DFT results

According to HSE06-D3(BJ)//r²SCAN+rVV10 with a ωB97M-V cluster correction, the etch step (*Si)SiI3 + I(g) → *Si• + SiI4(g) (I• breaking the last Si-Si back bond) on Si(111) covered by 1 ML H (one per top Si atom) (1.15 nm² supercell) (remark: not checked against measurements; its electronic state is in doubt) has a desorption energy of the gaseous product of 0.71 eV. According to RPBE//r²SCAN+rVV10, the etch step (*NH)(*O)2SiF + HF(g) + NH3(g) → (*NH)(*O)SiF2 + *OH + NH3(g) (HF breaking the Si-O back bond, with NH3 as the proton's relay; NH in place of one of the site's O neighbours) on α-cristobalite SiO2(101) with 4.9 single silanols per nm² (1.63 nm² cell) (remark: not checked against measurements; a better way to the gas may need less) has a desorption energy of the gaseous product of 0.18 eV. At the r²SCAN+rVV10 level, the ligand transfer F* + Hhfac → hfac* + HF, which hands hfac to a top Hf atom (originally bonded to 5 F and 3 O) on fluorinated m-HfO2(-111) with 18.3 F/nm² (1.31 nm² supercell) (remark: not checked against measurements; includes a rearrangement after desorption; the starting site has a lower form; the surface is metastable, as it has a lower form) shows a desorption energy of the gaseous product of 0.01 eV.